Crystal & Space group & Functional & Remark & Electron band mass [mₑ] \\
\hline
orthorhombic HgCd3S2Se2 & #25 & r²SCAN & - & 0.08 \\
rhombohedral Cs2SnHgBr6 & #148 & SCAN & doubtful & 0.20 \\
monoclinic InGa6P4Sb3 & #8 & r²SCAN & doubtful & 0.06 \\
monoclinic Ba4SrAu2S2O6 & #12 & GGA-PBEsol & - & 0.55 \\
AsSeBr & P63mc & r2SCAN+D3(BJ) & - & 0.45 \\
orthorhombic Cd2Hg3S3Se2 & #44 & HSE12s & - & 0.08 \\
monoclinic Y2BiSbSe6 & #6 & WC & - & 0.57 \\
trigonal ZrVBr6 & #162 & rVV10 & - & 0.75 \\
monoclinic K2CdThS4 & #10 & r2SCAN+D4 & - & 0.78 \\
tetragonal YScSbAsO8 & #119 & GGA-PBEsol & - & 0.51 \\
cubic In2MnMgF6 & #225 & OFR2 & - & 0.41 \\
Cu2GaBTe4 & I-4 & GGA-PBEsol & doubtful & 0.38 \\
AgInSiSe4 & I-4 & GGA-PBEsol & - & 0.14 \\
hexagonal Rb4Na2AsP & #187 & r2SCAN+D3(BJ) & - & 0.15 \\
tetragonal Al3GaN4 & #115 & GGA-PBEsol & - & 0.37 \\
BaTiAs2S8 & P-3 & GLLB-SC & - & 1.29 \\